DFT results

low-density amorphous InGaZnO4 (5.53 g/cm³), In atom (bonded to 6 O; to 5 O without the defect; 2.63 Å from the defect) at interstitial H (charge +1; as a hydroxyl; nearest metals In at 2.6 Å, Zn at 2.7 Å, In at 2.8 Å, Ga at 3.0 Å and In at 3.1 Å); DFT-r2SCAN (remark: such values missed their lab check, which had only other elements; a learned potential made the glass); quadrupole coupling C_Q of ¹¹⁵In -280 MHz; field-gradient asymmetry η 0.78